crystal; space group; method; result
BaF4; No. 11; r2SCAN shifted to the HSE06 gap; "calculated absorption onset energy minus bandgap 0.00 eV; energy at which direct absorption first reaches 10 per micrometre 3.13 eV; direct optical absorption coefficient α at λ = 589 nm 0.00 per μm; photovoltaic efficiency limit of a 0.5 μm film from direct optical transitions 3.2 %"
K2SrCeSe4; No. 10; r2SCAN+rVV10 shifted to the HSE06 gap; "calculated absorption onset energy minus bandgap 0.40 eV; energy at which direct absorption first reaches 10 per micrometre 2.52 eV; direct optical absorption coefficient α at λ = 589 nm 1.2 per μm; photovoltaic efficiency limit of a 0.5 μm film from direct optical transitions 16.4 %"
Au(O2)F; No. 20; r2SCAN+rVV10 shifted to the HSE06 gap; "calculated absorption onset energy minus bandgap 0.39 eV; energy at which direct absorption first reaches 10 per micrometre 2.38 eV; direct optical absorption coefficient α at λ = 589 nm 0.00 per μm; photovoltaic efficiency limit of a 0.5 μm film from direct optical transitions 13.7 %"
Sb2TeI; No. 166; r2SCAN+rVV10 shifted to the HSE06 gap; "calculated absorption onset energy minus bandgap 0.16 eV; energy at which direct absorption first reaches 10 per micrometre 0.98 eV; direct optical absorption coefficient α at λ = 589 nm 29 per μm; photovoltaic efficiency limit of a 0.5 μm film from direct optical transitions 13.9 %"
Y3AsSe6; No. 36; r2SCAN+rVV10 shifted to the HSE06 gap; "calculated absorption onset energy minus bandgap 0.18 eV; energy at which direct absorption first reaches 10 per micrometre 2.15 eV; direct optical absorption coefficient α at λ = 589 nm 7.8 per μm; photovoltaic efficiency limit of a 0.5 μm film from direct optical transitions 23.8 %"
KLiCdO2; No. 12; r2SCAN shifted to the HSE06 gap; "calculated absorption onset energy minus bandgap 0.06 eV; energy at which direct absorption first reaches 10 per micrometre 3.47 eV; direct optical absorption coefficient α at λ = 589 nm 0.00 per μm; photovoltaic efficiency limit of a 0.5 μm film from direct optical transitions 8.7 %"
Ni5O8; No. 166; r2SCAN+U shifted to the HSE06 gap; "calculated absorption onset energy minus bandgap 0.27 eV; energy at which direct absorption first reaches 10 per micrometre 2.74 eV; direct optical absorption coefficient α at λ = 589 nm 0.00 per μm; photovoltaic efficiency limit of a 0.5 μm film from direct optical transitions 14.3 %"
RbGaPH; No. 156; r2SCAN shifted to the HSE06 gap; "calculated absorption onset energy minus bandgap 0.05 eV; energy at which direct absorption first reaches 10 per micrometre 2.99 eV; direct optical absorption coefficient α at λ = 589 nm 0.00 per μm; photovoltaic efficiency limit of a 0.5 μm film from direct optical transitions 10.4 %"
AuSnAsTe3; No. 11; r2SCAN+rVV10 shifted to the HSE06 gap; "calculated absorption onset energy minus bandgap 0.44 eV; energy at which direct absorption first reaches 10 per micrometre 1.14 eV; direct optical absorption coefficient α at λ = 589 nm 89 per μm; photovoltaic efficiency limit of a 0.5 μm film from direct optical transitions 14.6 %"
Fe3TiSn2(PO4)6; No. 146; r2SCAN+U shifted to the HSE06 gap; "calculated absorption onset energy minus bandgap 0.00 eV; energy at which direct absorption first reaches 10 per micrometre 3.19 eV; direct optical absorption coefficient α at λ = 589 nm 0.00 per μm; photovoltaic efficiency limit of a 0.5 μm film from direct optical transitions 12.0 %"
2H-LaBr2; P63/mmc; r2SCAN+rVV10 shifted to the HSE06 gap; "calculated absorption onset energy minus bandgap 0.58 eV; energy at which direct absorption first reaches 10 per micrometre 1.80 eV; photovoltaic efficiency limit of a 0.5 μm film from direct optical transitions 17.0 %"
K4CuV5O15Cl; No. 75; r2SCAN shifted to the HSE06 gap; "calculated absorption onset energy minus bandgap 1.22 eV; energy at which direct absorption first reaches 10 per micrometre 4.40 eV; direct optical absorption coefficient α at λ = 589 nm 0.00 per μm; photovoltaic efficiency limit of a 0.5 μm film from direct optical transitions 3.9 %"